First-principles data

Formula, Space group, Theory, Elastic constant C11 [GPa], Elastic constant C12 [GPa], Elastic constant C13 [GPa], Elastic constant C22 [GPa], Elastic constant C23 [GPa], Elastic constant C33 [GPa]
orthorhombic HgBaSe2, "Pmc21, #26", r²SCAN+rVV10 and r²SCAN, 64.4, 26.3, 23.1, 55.1, 29.9, 56.7